B3AlNAs3 (Amm2) | MACE-MPA-0 (machine-learned potential) | E_f: -0.18 eV per atom
InCr2Cl6 (P-31m), (11-20) surface plane, t_film = 12.4 Å | SevenNet-0 (machine-learned potential) | γ_surf: 0.17 J/m²
Hg2CdS3 (Cc), Br_S center (site 3 of 3), 1 out of 18 | DFT (r2SCAN) | cell length a: 7.293 Å | cell parameter along the b axis: 12.62 Å | c lattice constant: 7.320 Å | ⟨d⟩ from the doped site to its 4 NNs: 2.961 Å | ΔV/V (per-atom volumes): 2.332 %
Al5Co2 (P63/mmc) | DFT (LDA) | N(E) within ~0.4 eV of E_F: 0.283 states/eV per atom
LaRuCoB2 (I-4m2), (100) surface, 7.5 Å film | BEEF-vdW | WF: 4.22 eV
Hg3Eu (P63/mmc) | DFT (PBEsol) (remark: not the ground state) | volume per atom: 24.4 Å3/atom
Mo11V (Immm), (001) surface plane, t_film = 13.2 Å | hybrid DFT (HSE06) | WF: 4.58 eV
Ga3Al4P2As5 (I-4m2) | hybrid DFT (HSE06) | computed largest energy gap near the Fermi level: 2.034 eV | computed HOMO-LUMO gap: 2.034 eV
ordered AlP0.25As0.25Sb0.5 (Amm2), neutral Al_Sb center, cell size N_atoms = 48 | hybrid DFT (HSE06) (remark: doubtful: the result may owe much to the strain of another method's geometry) | computed largest energy gap near the Fermi level: 0.234 eV | computed HOMO-LUMO gap: 0.198 eV | total magnetization of the cell: 0.000 μB | largest local magnetic moment (spin contribution): 0.001 μB
In2Pd4Ti3 (P-3m1) | MACE-MPA-0 (machine-learned potential) | G_H: 28.85 GPa | E_Hill: 80.26 GPa | C11: 199.4 GPa | C12: 95.24 GPa | C13: 77.03 GPa | C33: 207.8 GPa
Pd12Mo (Im-3), (001) surface plane, t_film = 3.7 Å | DFT (PBEsol) | computed energy band gap: 0.00 eV
PuO (R-3m), neutral Pu_i center, cell size N_atoms = 28 | DFT (PBEsol) | maximum change in position of a host atom: 1.048 Å
Al2PdRu (Cmmm) | SG4 | computed energy band gap: 0.00 eV
WZn6 (Fm-3m), Ag substituting for Zn, 1 in 24 | DFT (PBEsol) | N(E) within ~0.4 eV of E_F: 0.617 states/eV per atom
Cu3Co2Zr3 (P31m), neutral C_i center, 24-atom supercell, elemental reference states | DFT (PBEsol) | energy of formation: 0.30 eV
GaCoCr2O6 (R3), Cd_Co center, 1 out of 4 | DFT (PBEsol) (remark: doubtful) | computed largest energy gap near the Fermi level: 0.416 eV
ordered Sr0.5Ca0.5TiO3 (I-42m), (100) surface plane, t_film = 10.8 Å | MACE-MPA-0 (machine-learned potential) | γ_surf: 0.84 J/m²
AlCuF6 (R-3) | DFT (r2SCAN) | largest local magnetic moment (spin contribution): 1.205 μB | median of the optical transition energies: 3.499 eV
TaHf3S2Te5Se (Pm) | HSE06+D3(BJ) (remark: doubtful: it includes the strain energy of another functional's geometry) | E_f: -1.06 eV per atom
In2Ga2Se3Te (Pm) | PET-OMAD-S+D3(BJ) (machine-learned potential) | G_H: 18.56 GPa | E_Hill: 47.48 GPa | Poisson's ratio ν_H in the Hill approximation: 0.279
AlZn (P4/mmm), (110) surface plane, t_film = 11.9 Å | SOGGA | N(E) within ~0.2 eV of E_F: 0.378 states/eV per atom
ordered Zr0.75Ti1.25CdAu (Pm) | DFT (PBEsol) | N(E) within ~0.4 eV of E_F: 0.733 states/eV per atom | formation energy referenced to the P21/m phases of Ti2CdAu and Zr2CdAu: 14.69 meV per atom
W2Ru4IrPt (Amm2) | r2SCAN+SOC | N(E) within ~0.4 eV of E_F: 0.532 states/eV per atom | formation energy referenced to the Cmcm phases of WRu2Ir and WRu2Pt: -4.039 meV per atom
Pt4Co2Cu2Fe (Cm) | EAM (force field) | G_H: 53.08 GPa | E_Hill: 146.4 GPa | highest Γ-point phonon frequency of the simulation cell: 243.8 cm^-1 | formation energy referenced to the C2/m phases of Fe3Co2Pt4 and Cu3Co2Pt4: 3.970 meV per atom | Poisson's ratio ν_H in the Hill approximation: 0.379 | longitudinal wave velocity of the polycrystalline aggregate: 4.150 km s⁻¹
CdBa2 (I4/mmm), (110) surface plane, t_film = 14.8 Å | DFT (LDA) | WF: 2.73 eV
Ta6Nb2CN3 (P2/m), Mo substituting for Nb, 1 in 4 | DFT (r2SCAN) | substitution energy E_sub: 1.05 eV
Cu3NiCo3 (Imm2), (010) surface plane, t_film = 8.7 Å | DFT (PBEsol) | N(E) within ~0.2 eV of E_F: 0.894 states/eV per atom | electron spin polarization in an energy window around E_F: -61.91 % | largest local magnetic moment (spin contribution): 1.867 μB
Sn4IrRuCa2 (Pm) | DFT (r2SCAN) | cell length a: 4.318 Å | cell parameter along the b axis: 7.582 Å | c lattice constant: 5.860 Å | ρ: 7.898 g/cm³ | mean nearest-neighbour distance: 2.805 Å | avg. distance from Ir to its 9 NNs: 2.886 Å
Zn2Cd5STe6 (P1), neutral S_i center, cell size N_atoms = 28 | DFT (r2SCAN) | computed largest energy gap near the Fermi level: 0.980 eV | computed HOMO-LUMO gap: 0.980 eV
GaLa2Te (R-3m), (11-20) surface plane, t_film = 4.3 Å | r2SCAN+SOC (remark: doubtful: it includes the strain energy of another functional's geometry) | γ_surf: 0.84 J/m²
Mn3LiNaTe4 (Cm) | DFT (PBEsol) | ρ: 4.750 g/cm³ | mean nearest-neighbour distance: 2.731 Å | cell length a: 16.65 Å | cell parameter along the b axis: 4.335 Å | c lattice constant: 7.682 Å | conventional unit cell angle β: 117.2 deg
RbSbS2 (P-1) | hybrid DFT (HSE06) | computed largest energy gap near the Fermi level: 2.522 eV | computed HOMO-LUMO gap: 2.522 eV